At the RPBE//r²SCAN+rVV10 level, the etch step (*NH)(*O)SiF2 + HF(g) + HF(g) → (*O)SiF3···*NH2 + HF(g) (HF adding across the Si-N back bond, with a second HF as the proton's relay; once the site has reacted with 1 HF) on amorphous Si2N2O surface bearing 1.7 NH2 groups, 3.4 OH groups and 3.4 NH groups per square nanometer (reactant geometry at the Si center: r(Si-F) = 1.58, 1.60 Å, r(Si-O) = 1.62 Å, r(Si-N) = 1.68 Å, in-plane cell area 1.18 nm²) (remark: not checked against measurements; one patch of a glass that a learned potential made; one site of one small amorphous model; the surface is metastable, as it has a lower form) shows a co-adsorption energy of both molecules before reaction (negative if bound) of -0.58 eV and a reaction energy (from the separated reactants to the separated products, at the best site found) of 0.04 eV. At the ωB97X-D3(BJ) level, gaseous ZrCl2(OMe)2⁻ (doublet, anion of: dichlorodimethoxozirconium) shows a Hirshfeld charge on the Zr atom of 0.44 e, a Hirshfeld charge on each Cl atom of -0.38 e, a Hirshfeld charge on each methoxo ligand of -0.34 e, a Hirshfeld spin population on the Zr atom of 0.87, a Hirshfeld spin population on each Cl atom of 0.03 and a Hirshfeld spin population on each methoxo ligand of 0.04.